r2SCAN+rVV10 gives RaTe<sub>3</sub> (P-42<sub>1</sub>m, tetragonal) a volume of 36.8 Å³ per atom.

r2SCAN predicts that ThZnPN (R-3m, rhombohedral) has an average net Bader charge per Th atom of 2.37 e, an average net Bader charge per Zn atom of 0.66 e, an average net Bader charge per P atom of -1.27 e and an average net Bader charge per N atom of -1.75 e.